Calculated properties

* gas-phase oxidative addition of SiH4 to MoI4 to form MoH(SiH3)I4: ωB97X-D3(BJ) transition-state entropy at 298 K and 1 bar (relative to the separated reactants, singlet path) -147.1 J/(mol K), zero-point contribution to the transition-state enthalpy (relative to the separated reactants, singlet path) 6.1 kJ/mol
* gas-phase ligand exchange WOCl4 + Al(N(CH3)2)3 → WO(N(CH3)2)Cl3 + Al(N(CH3)2)2Cl: ωB97X-D3(BJ) ΔSTS (298 K, 1 bar, singlet, step 2 of 2, vs. separated reactants) -190.1 J/(mol K), change in zero-point energy from the free reactants to the transition state of step 2 of 2 on the singlet surface 6.5 kJ/mol
* the gas-phase ligand exchange Ru(Me-amd)2(CO)2 + BH3 → RuH(Me-amd)(CO)2 + BH2N(C(CH3)(NCH3))(CH3), Me-amd: N,N'-dimethylacetamidinate: ωB97X-D3(BJ) ΔSTS (298 K, 1 bar, singlet, step 2 of 2, vs. separated reactants) -187.3 J/(mol K), change in zero-point energy from the free reactants to the transition state of step 2 of 2 on the singlet surface 16.8 kJ/mol
* WOF4 + Al(CH3)3 → WO(CH3)F3 + Al(CH3)2F (gas-phase ligand exchange): ωB97X-D3(BJ) ΔSTS (298 K, 1 bar, singlet, step 2 of 2, vs. separated reactants) -180.7 J/(mol K), change in zero-point energy from the free reactants to the transition state of step 2 of 2 on the singlet surface 8.2 kJ/mol
* gas-phase ligand exchange Ru(Me-amd)2(CO)2 + AlH3 → RuH(Me-amd)(CO)2 + AlH2(Me-amd), Me-amd: N,N'-dimethylacetamidinate: ωB97X-D3(BJ) ΔSTS (298 K, 1 bar, singlet, step 1 of 2, vs. separated reactants) -188.8 J/(mol K), change in zero-point energy from the free reactants to the transition state of step 1 of 2 on the singlet surface 13.3 kJ/mol
* gas-phase silylation Rh(hfac)(CO)2 + Si2H6 → Rh(SiH3)(CO)2 + SiH3OC(CF3)(CHC(CF3)(O)), hfac: hexafluoroacetylacetonate: ωB97X-D3(BJ) ΔSTS (298 K, 1 bar, singlet, step 1 of 2, vs. separated reactants) -168.1 J/(mol K), change in zero-point energy from the free reactants to the transition state of step 1 of 2 on the singlet surface 4.1 kJ/mol
* gas-phase silylation Rh(C2H4)2(acac) + Si2H6 → Rh(C2H4)2(SiH3) + SiH3OC(CH3)(CHC(CH3)(O)), acac: acetylacetonate: ωB97X-D3(BJ) ΔSTS (298 K, 1 bar, singlet, step 2 of 2, vs. separated reactants) -171.4 J/(mol K), change in zero-point energy from the free reactants to the transition state of step 2 of 2 on the singlet surface 6.4 kJ/mol
* the gas-phase ligand exchange Rh(C2H4)2(acac) + AlH3 → RhH(C2H4)2 + AlH2(acac), acac: acetylacetonate: ωB97X-D3(BJ) ΔSTS (298 K, 1 bar, singlet, step 2 of 2, vs. separated reactants) -154.4 J/(mol K), change in zero-point energy from the free reactants to the transition state of step 2 of 2 on the singlet surface 13.5 kJ/mol